Simulation summary

formula & case & method & remark & result \\
\hline
gaseous GaMe(OH)⁺ & singlet, cation of: hydroxo(methyl)gallium & ωB97X-D3(BJ) & - & zero-point energy E$_{ZP}$ 1.343 eV; min. harmonic vib. freq. 90 cm-1; highest harmonic frequency 3867 cm-1 \\
gaseous SiH2(SiMe3)⁻ & singlet, anion of: dihydrido(trimethylsilyl)silicon & ωB97X-D3(BJ) & - & zero-point energy E$_{ZP}$ 3.408 eV \\
gaseous ReF⁻ & sextet, anion of: rhenium monofluoride & ωB97X-D3(BJ) & - & zero-point energy E$_{ZP}$ 0.026 eV; harm. freq. 427 cm-1 \\
gaseous TaCl4(NHtBu)⁺ & doublet, cation of: (tert-butylamido)tetrachlorotantalum & ωB97X-D3(BJ) & the ion is at best metastable & zero-point energy E$_{ZP}$ 3.908 eV \\
gaseous SiMe2(OSiH3)⁺ & singlet, cation of: dimethyl(siloxo)silicon & ωB97X-D3(BJ) & - & zero-point energy E$_{ZP}$ 2.840 eV \\
gaseous SiHFClI⁺ & doublet, cation of: chlorofluoroiodosilane & ωB97X-D3(BJ) & - & zero-point energy E$_{ZP}$ 0.392 eV; min. harmonic vib. freq. 71 cm-1; highest harmonic frequency 2383 cm-1 \\
gaseous W(CO)3(NH3)⁻ & doublet, anion of: amminetricarbonyltungsten & ωB97X-D3(BJ) & - & zero-point energy E$_{ZP}$ 1.718 eV \\
gaseous TeI4 & name: tellurium tetraiodide & ωB97X-D3(BJ) & - & zero-point energy E$_{ZP}$ 0.070 eV; min. harmonic vib. freq. 38 cm-1; highest harmonic frequency 238 cm-1 \\
gaseous AlMeI2⁻ & doublet, anion of: diiodo(methyl)aluminium & ωB97X-D3(BJ) & - & zero-point energy E$_{ZP}$ 1.011 eV; min. harmonic vib. freq. 60 cm-1; highest harmonic frequency 3115 cm-1 \\
gaseous AlMe2(OMe)⁻ & doublet, anion of: methoxodimethylaluminium & ωB97X-D3(BJ) & the ion is at best metastable & zero-point energy E$_{ZP}$ 3.028 eV \\
gaseous SbO2F⁺ & doublet, cation of: fluorodioxoantimony & ωB97X-D3(BJ) & - & zero-point energy E$_{ZP}$ 0.176 eV \\
gaseous GaFBr2⁻ & doublet, anion of: dibromofluorogallium & ωB97X-D3(BJ) & - & zero-point energy E$_{ZP}$ 0.088 eV \\